Y3CuSnS7 in P63, (0001) in-plane biaxial strain of +3%, no out-of-plane cell relaxation by DFT-PBEsol → lowest optical phonon frequency at Γ (imaginary shown as negative) 55.07 1/cm, average high-frequency dielectric constant 8.146, directionally averaged long-wavelength refractive index 2.854
Pt4S5Te3 in P3m1 by r2SCAN+rVV10 → lowest optical phonon frequency at Γ (imaginary shown as negative) 15.30 1/cm